Simulation summary

* Hf₂InTi₂ (Pmmm), biaxial ε_∥ = -2%, (001) plane: PET-OMAD-S (machine-learned potential) mean atomic volume 19 Å3/atom
* InNi4 (Immm), spins alternating (110) planes: PBEsol mean atomic volume 12 Å3/atom